First-principles data

crystal & symmetry & system & theory & remark & result \\
\hline
a-InGaZnO (In:Ga:Zn = 1:3:6) & - & O atom (bonded to 1 In, 2 Ga and 1 Zn; 2.91 Å from the defect) at an O vacancy (charge +2; the missing O was bonded to 1 In and 2 Zn; nearest metals In at 2.1 Å, Zn at 2.3 Å, Zn at 3.0 Å, Ga at 3.3 Å and Zn at 3.4 Å) & DFT-r2SCAN & such values missed their lab check; a learned potential made the glass & quadrupole coupling C_Q of ¹⁷O 2.11 MHz; field-gradient asymmetry η 0.56 \\
elementary step *Al(CH$_{3}$CH(CH$_{2}$)CH$_{3}$)(Me-amd) → *Al(Me-amd) + *CH$_{3}$CH(CH$_{2}$)CH$_{3}$ over Al/Ir-terminated IrAl(110) & - & Me-amd: N,N'-dimethylacetamidinate & harmonic transition-state theory on RPBE//rev-vdW-DF2 & - & log10 of the forward rate constant in s⁻¹ (200 °C) 5.7; log10 of the forward rate constant in s⁻¹ (300 °C) 7.2; log10 of the forward rate constant in s⁻¹ (400 °C) 8.2; log10 of the backward rate constant in s⁻¹ (300 °C, per site at unit coverages) 0.2 \\
amorphous SiO2 with 4.1 OH per nm² & - & reaction C2H5O* + H2O → EtOH + OH* at a full inhibitor layer of ethanol (bound by EtOH + OH* → C2H5O* + H2O; 3.4 per nm²), 1.45 nm² cell, gas at 10 Pa & transition-state theory on optB88-vdW//r²SCAN+rVV10 & r2SCAN+rVV10 missed its lab check on layers' densities and losses; a lower path may exist; one patch of a glass that a learned potential made; the slab has a lower form & log10 of the net rate per site in s⁻¹, ignoring competing reactions (150 °C) -10.4; log10 of the net rate per site in s⁻¹, ignoring competing reactions (250 °C) -8.3; log10 of the net rate per site in s⁻¹, ignoring competing reactions (350 °C) -6.8; log10 of the net rate per site in s⁻¹, ignoring competing reactions (450 °C) -5.7 \\
4H-SiC(0001), with one H on each top Si atom, after adsorbing 3.1 HF per nm² & - & cell area 0.98 nm² & r²SCAN+rVV10 & a rebuilt layer, which a real surface needn't reach; on the hexagonally stacked one of this polytype's two terraces; this method missed its lab check on level shifts & shift of the vacuum level from the unmodified surface (against the potential deep in the slab) 0.11 eV \\
dinickel silicide (Ni$_{2}$Si) & Pnma, #62 & oxygen atoms inserted at random interstitial positions, 6.2 defects per 100 lattice sites & r²SCAN on PBEsol geometries & - & rough share of the projected density of states at the Fermi level (on Si) 6 %; rough share of the projected density of states at the Fermi level (on Ni) 92 %; rough share of the projected density of states at the Fermi level (on O) 2 % \\
B segregant at the N-terminated Ir(111)/TiN(111) coincidence interface & - & solute coverage 1 atom per 1.02 nm², 16:13 coincidence cell, 13.9° rotation, TiN strained 0.8% and 0.8% & DFT-PBEsol & the same calculation in r2SCAN missed its lab check; an idealized interface, with no sites tried inside the TiN & Rice-Wang change in the work of separation per solute atom (negative if embrittling) (solute on the TiN fracture surface) -1.58 eV \\
the aqueous cleavage of the Si-C bond of SiF3-CH3 (a cluster model of a low-k organosilicate) by F⁻ & - & 2 further explicit waters, etchant at 1 mol/L, associative path & DLPNO-CCSD(T)/CBS//B3LYP-D4 plus ωB97M-V/SMD solvation & this method missed its lab check; the change with temperature is unreliable & log10 of the Eyring rate per bond in s⁻¹ (80 °C, 1 mol/L of etchant) -7.9 \\
hydrogenated amorphous silicon, with 10% H (modelled as H12Si108) & - & one N2 molecule, at one cell's lowest site, centred 2.22 Å from the nearest atom of the undisturbed glass, closest contact N to H 2.42 Å, at rest & r²SCAN+rVV10 & a learned potential made the glass; for the intact gas, which may also react with the glass & harmonic wavenumber of the guest with the glass held still (highest mode) 2440 cm-1; harmonic wavenumber of the guest with the glass held still (2nd highest mode) 190 cm-1; harmonic wavenumber of the guest with the glass held still (3rd highest mode) 180 cm-1; harmonic wavenumber of the guest with the glass held still (4th highest mode) 140 cm-1; harmonic wavenumber of the guest with the glass held still (5th highest mode) 110 cm-1; harmonic wavenumber of the guest with the glass held still (6th highest mode) 90 cm-1 \\
fcc Rh Σ5 (310)[001] symmetric tilt grain boundary with Ni segregant & - & sitting substitutionally on Rh positions, solute excess counted as 1.09 solute atoms per nm² & DFT-r2SCAN & - & shortest Ni-Rh distance 2.39 Å; Bader charge of the Ni solute 0.21 e; expansion normal to the boundary, relative to the clean one -0.03 Å \\
free-standing (001) slab of polar orthorhombic (Pca21) ZrO$_{2}$ with 3 cation layers & - & 2 adsorbed H$_{2}$O per face in a 27 Å² cell, negative face given 1 H⁺ taken from the positive face, polar direction c & r²SCAN+rVV10 & not checked against measurements & surface stress along the cell's 5.06 Å edge (positive if tensile) 0.08 N/m; surface stress perpendicular to the cell's 5.06 Å edge (positive if tensile) -1.16 N/m; magnitude of the shear surface stress along the cell's 5.06 Å edge 1.02 N/m \\
the gas-phase dissociation SeH(NH2)⁺ → SeH⁺ + NH2 & - & - & ωB97M-V//ωB97X-D3(BJ) & not checked against measurements & dissociation energy at 0 K 3.72 eV \\
hexagonal boron nitride & - & Pd incorporated on the B sublattice & DD-RSH-CAM & - & distance from the Pd atom to its nearest neighbour, N (charge +1) 1.88 Å; displacement of the Pd atom from the lattice site (charge +1) 1.04 Å; distance from the Pd atom to its nearest neighbour, N (charge 0) 1.87 Å; displacement of the Pd atom from the lattice site (charge 0) 1.18 Å; distance from the Pd atom to its nearest neighbour, N (charge -1) 2.01 Å; displacement of the Pd atom from the lattice site (charge -1) 1.20 Å \\